Calculated properties

| Compound | Case | Theory | Remark | Result |
|---|---|---|---|---|
| the Mo adatom on Al-terminated C2/m Al8Mo3(201) | top atoms shifted to the lowest form found in the cut's own cell, cell with β = 101° | PBEsol | not checked against measurements; a lower form of the defect may exist; this form of the face wouldn't be stable in equilibrium | effective formation energy for the stoichiometric composition of the bulk at 300 °C, relative to that bulk 0.90 eV |
| gaseous MnI(CO)3⁺ | sextet, cation of: tricarbonyliodomanganese | ωB97X-D3(BJ) | - | Mn–I distance 2.473 angstrom; distance from the manganese centre to a ligand carbon atom 2.294 angstrom; minimum C-Mn-C angle 108 °; maximum C-Mn-C angle 109 °; narrowest C–Mn–I angle 110 °; max. bond angle C-Mn-I 111 ° |